Simulation summary

crystal & symmetry & case & method & remark & result \\
\hline
LaPdPt2Si2 & P-3m1 & - & r2SCAN & metallic, and in good metals electrons carry most of the heat & electronic thermal conductivity from the Wiedemann–Franz law at 300 K 37 W/(m K); bulk-to-shear modulus ratio 2.89; longitudinal sound velocity 4.52 km/s; shear wave velocity 2.20 km/s; average sound speed v$_{avg}$ 2.47 km/s; T$_{D}$ 280 K; minimum lattice thermal conductivity 0.72 W/(m K) \\
Y$_{5}$Ru$_{2}$Pt & #140 & - & r2SCAN & - & worst-axis ρ$_{0λ}$ 31.4 ×10⁻¹⁶ Ω m²; degree of spin polarization of the current -2 % \\
Y$_{2}$MgPd$_{2}$ & #71 & - & r2SCAN & - & R at λ = 450 nm 37 %; R at λ = 550 nm 55 %; R at λ = 633 nm 62 %; R at λ = 650 nm 62 % \\
Na2ScPaSe4 & P2/m & - & r2SCAN & - & avg. Bader vol. (Na) 9.5 Å3; avg. Bader vol. (Sc) 11.6 Å3; avg. Bader vol. (Pa) 21.9 Å3; avg. Bader vol. (Se) 36.1 Å3 \\
Li$_{3}$PaI$_{2}$Cl$_{6}$ & #12 & - & HSE06 & - & calculated minimum vertical gap between the valence and conduction bands 2.15 eV; calculated electronic band gap E$_{g}$ with SOC included 1.79 eV; calculated minimum direct band gap with spin-orbit coupling 1.79 eV \\
RhPt6Cu2 & P42/mnm & - & r2SCAN & - & partial DOS of Rh 4d states at E$_{F}$ per eV and Rh atom 2.14; partial DOS of Pt 5d states at E$_{F}$ per eV and Pt atom 0.96; partial DOS of Cu 3d states at E$_{F}$ per eV and Cu atom 0.40 \\
Hf$_{4}$Ru$_{3}$Cu & #47 & - & r2SCAN & - & principal component of the electric field gradient at the copper site -0.86 ×10²¹ V/m²; copper electric field gradient (EFG) asymmetry parameter 0.11; magnitude of the Cu quadrupole coupling constant 4.57 MHz; max. NQR freq. (Cu) 2.29 MHz \\
SrCu$_{2}$GeS$_{4}$ & #154 & - & r2SCAN & - & principal component of the electric field gradient at the strontium site 3.55 ×10²¹ V/m²; strontium electric field gradient (EFG) asymmetry parameter 0.20; magnitude of the Sr quadrupole coupling constant 26.2 MHz; max. NQR freq. (Sr) 4.35 MHz; principal component of the electric field gradient at the copper site -2.26 ×10²¹ V/m²; copper electric field gradient (EFG) asymmetry parameter 0.77 \\
silver yttrium molybdate (YAgMo$_{2}$O$_{8}$) & #119 & - & r2SCAN + SOC & - & r2SCAN gap with SOC 2.04 eV \\
Na$_{3}$BaEu$_{2}$BiSb$_{2}$ & #38 & - & r2SCAN+rVV10 shifted to the HSE06 gap & - & index of refraction along a at a wavelength of 589 nm 3.10; n$_{b}$(589 nm) 3.11; n$_{c}$(589 nm) 2.88 \\
LaPt$_{2}$O$_{4}$ & #88 & - & r2SCAN & - & mean atomic volume 13.2 Å³ per atom \\
Mo$_{3}$Rh$_{2}$Ir$_{3}$ & #71 & Ir-193 Mossbauer data & r2SCAN & - & mean IS (vs. metallic Ir) 1.02 mm/s \\